Calculated properties

V2WNb3C6 (Pm, monoclinic), tantalum-on-niobium substitution (Ta_Nb) (site 3 of 3), 1 of 6 replaced by r2SCAN+SOC → ΔE_sub -0.1 eV
SnGeS2Se2 (P21/m), Si substituting for Sn, 1 in 4 by vdW-DF2 (remark: doubtful: it includes the strain energy of another functional's geometry) → ΔE_sub 0.2 eV
Al2La3Mg (P4/mmm, tetragonal), zinc-on-aluminum substitution (Zn_Al), 1 of 8 replaced by HSE06 (remark: doubtful: it includes the strain energy of another functional's geometry) → ΔE_sub 0.1 eV
BiScO4 (Cmmm, orthorhombic), yttrium-on-scandium substitution (Y_Sc), 1 of 4 replaced by PBEsol → ΔE_sub 0.0 eV
YMo2Si2C (P4/mmm), Ga substituting for Si, 1 in 16 by HSE06 → ΔE_sub 0.3 eV
IrLaSr (P2_1/m, monoclinic), platinum-on-iridium substitution (Pt_Ir), 1 of 8 replaced by r2SCAN → ΔE_sub -1.1 eV
IrCaSr3O6 (R-3c, rhombohedral), phosphorus-on-oxygen substitution (P_O), 1 of 24 replaced by PBEsol → ΔE_sub 5.0 eV
wurtz-stannite Cu2MgSiSe4, germanium-on-silicon substitution (Ge_Si), 1 of 4 replaced by r2SCAN → ΔE_sub 0.5 eV